Calculated properties

formula  system  method  remark  mean tilt of the tails from the surface normal [degrees]
bare tetragonal SrTiO3(001), TiO2-ended  ordered monolayer of the carboxylic acid C7H6O2 (R-COOH → RCOO* + H*, R = phenyl, H* on a surface anion), 2.2 molecules per square nanometre, with 2 in the computational cell  rev-vdW-DF2  this kind of calculation missed its lab check; such tilts were far too large  25
bare m-ZrO2(001) surface  ordered monolayer of the carboxylic acid C5H10O2 (R-COOH → RCOO* + H*, R = butyl, H* on a surface anion), 2.48 molecules per square nanometre, with 2 in the computational cell  rev-vdW-DF2  this kind of calculation missed its lab check; such tilts were far too large; includes a rearrangement of the surface  63.5
bare rutile GeO2(110)  ordered monolayer of the sulfonic acid C8H18O3S (R-SO3H → RSO3* + H*, R = octyl, H* on a surface anion), 3.74 molecules per nm², 2 per cell  rev-vdW-DF2  this kind of calculation missed its lab check; sensitive to the slab's thickness; such tilts were far too large  43
bare CoSi2(111), ending in a Si-Co-Si trilayer  ordered monolayer of the carboxylic acid C13H26O2 (R-COOH → RCOO* + ½ H2, R = dodecyl), 3.28 molecules per square nanometre, with 2 in the computational cell  rev-vdW-DF2  this kind of calculation missed its lab check; such tilts were far too large  54.5
hydroxylated rutile SnO2(110), with 4.7 terminal OH and 4.7 bridging OH per nm²  ordered monolayer of the aminosilane C10H17NSi (O-H* + R-SiMe2(NMe2) → O-SiMe2R* + HNMe2, R = phenyl), 3.11 molecules per square nanometre, with 2 in the computational cell  rev-vdW-DF2  this kind of calculation missed its lab check; sensitive to the slab's thickness; such tilts were far too large  31
pristine AlN(10-10)  ordered monolayer of the thiol C12H10S (R-SH → RS* + H*, R = biphenyl-4-yl, H* on a surface anion), 2.59 molecules per square nanometre, with 2 in the computational cell  rev-vdW-DF2  this kind of calculation missed its lab check; such tilts were far too large  56.5
bare Ir(111) surface  ordered monolayer of the carboxylic acid C12H24O3 (R-COOH → RCOO* + ½ H2, R = 11-hydroxyundecyl), 4.49 molecules per square nanometre, with 2 in the computational cell  rev-vdW-DF2  this kind of calculation missed its lab check; such tilts were far too large  41
uncoated wurtzite-phase ZnO (10-10)  ordered monolayer of the phosphonic acid C6H2F5O3P (R-PO(OH)2 → RPO3H* + H*, R = pentafluorophenyl, H* on a surface anion), 2.39 molecules per square nanometre, with 2 in the computational cell  rev-vdW-DF2  this kind of calculation missed its lab check; such tilts were far too large; protons moved, so the layer isn't quite the equation's product  42
pristine RuAl(110)  ordered monolayer of the thiol C11H25NS (R-SH → RS* + ½ H2, R = 11-aminoundecyl), 5.32 molecules per square nanometre, with 2 in the computational cell  rev-vdW-DF2  this kind of calculation missed its lab check; r2SCAN+rVV10's magnetism here may be an artefact; such tilts were far too large  28
pristine TiC(100)  ordered monolayer of the phosphonic acid C8H19O3P (R-PO(OH)2 → RPO3H* + ½ H2, R = octyl), 4.29 molecules per square nanometre, with 2 in the computational cell  rev-vdW-DF2  this kind of calculation missed its lab check; such tilts were far too large  43.5
uncovered β-Mo2N (001) surface  ordered monolayer of the phosphonic acid C6H7O3P (R-PO(OH)2 → RPO3H* + ½ H2, R = phenyl), 3.69 molecules per square nanometre, with 2 in the computational cell  rev-vdW-DF2  this kind of calculation missed its lab check; r2SCAN+rVV10's magnetism here may be an artefact; such tilts were far too large; protons moved, so the layer isn't quite the equation's product  3